First-principles data

| crystal | space group | system | theory | remark | result |
|---|---|---|---|---|---|
| orthorhombic Nb1 Ta2 W5 | Cmmm, orthorhombic | - | PBEsol | - | density of states within about 0.4 eV of the Fermi level 0.519 states/eV per atom; shear modulus (Hill average) 116.7 GPa; Young's modulus (Hill average) 306.9 GPa; Poisson's ratio (Hill average) 0.315; longitudinal speed of sound in a polycrystal 4.967 km/s; transverse speed of sound in a polycrystal 2.579 km/s |
| Ta8Nb3 | C2/m | at 3 GPa | PBEsol | - | density of states within about 0.4 eV of the Fermi level 1.314 states/eV per atom |
| orthorhombic C4 Ge2 Pb3 Sn3 | Pmm2, orthorhombic | uniaxial [100] strain of -3% | r2SCAN | - | density of states within about 0.4 eV of the Fermi level 0.153 states/eV per atom; energy relative to the unstrained cell 7.977 meV/atom; uniaxial stress, positive in tension -3.876 GPa |
| Fe3Ir2PdNi6 | Pmm2 | on the lattice of Fe3Co2PdNi6 | PBEsol | - | density of states within about 0.4 eV of the Fermi level 1.042 states/eV per atom; spin polarisation near the Fermi level -27.42 %; largest spin moment on one atom 2.874 μB |
| orthorhombic Ga2 V1 | Fddd, orthorhombic | - | r2SCAN | - | density of states within about 0.4 eV of the Fermi level 0.664 states/eV per atom |
| orthorhombic B2 Fe1 W1 | Pnma, orthorhombic | uniaxial [001] strain of -1% | r2SCAN | - | density of states within about 0.4 eV of the Fermi level 0.420 states/eV per atom; energy relative to the unstrained cell 0.939 meV/atom; uniaxial stress, positive in tension -3.409 GPa |
| cubic Ag1 Bi1 Sn1 | F-43m, cubic | - | HSE12+SOC | doubtful: the k-mesh, or the interpolation on it, may be too coarse | density of states within about 0.4 eV of the Fermi level 0.388 states/eV per atom |
| Al6N3As2Bi | Cm | - | r2SCAN | doubtful | density of states within about 0.4 eV of the Fermi level 0.193 states/eV per atom |
| trigonal ordered Mo0.5W0.5Al5 | P312, trigonal | - | PBEsol | - | density of states within about 0.4 eV of the Fermi level 0.191 states/eV per atom; shear modulus (Hill average) 101.8 GPa; Young's modulus (Hill average) 242.2 GPa; elastic constant C11 249.7 GPa; elastic constant C12 67.31 GPa; elastic constant C13 61.79 GPa |
| Sc2IrNi2Pt | C2/c | - | optB88-vdW | - | density of states within about 0.4 eV of the Fermi level 0.861 states/eV per atom |
| rhombohedral Co9 Hf2 Ta1 | R-3m, rhombohedral | biaxial ε∥ = +0.75%, (0001) plane | PBEsol | - | density of states within about 0.4 eV of the Fermi level 1.427 states/eV per atom; energy relative to the unstrained cell 2.013 meV/atom; mean in-plane stress, positive in tension 3.455 GPa |
| FeCdIn5 | Ama2 | - | PBEsol | - | density of states within about 0.4 eV of the Fermi level 0.603 states/eV per atom; spin polarisation near the Fermi level -25.42 %; largest spin moment on one atom 1.923 μB |
| monoclinic Ca2 Fe1 P2 Ru3 Si2 | C2, monoclinic | - | PBEsol | - | density of states within about 0.4 eV of the Fermi level 0.536 states/eV per atom |
| orthorhombic Mo2 Nb1 Si2 Zr1 | Pmn21, orthorhombic | - | PBEsol | - | density of states within about 0.4 eV of the Fermi level 0.600 states/eV per atom; shear modulus (Hill average) 108.7 GPa; Young's modulus (Hill average) 277.9 GPa; Poisson's ratio (Hill average) 0.278; longitudinal speed of sound in a polycrystal 6.844 km/s; transverse speed of sound in a polycrystal 3.794 km/s |
| AuCu3-type PuAl3 | - | - | HSE06 | - | density of states within about 0.4 eV of the Fermi level 0.548 states/eV per atom; largest spin moment on one atom 5.067 μB |
| Y5S7 | C2/m | - | PBEsol | - | density of states within about 0.4 eV of the Fermi level 0.183 states/eV per atom |